Benchmark for RhBO3 (R-3c)

Lattice constant c. Calculations give 14.43 Å with r²SCAN and 14.28 Å with GGA-PBEsol. Experiment gives 14.349 Å (calcite).

Lattice constant a. Calculations give 4.657 Å with r²SCAN and 4.64 Å with GGA-PBEsol. In the lab it is 4.615 Å (calcite).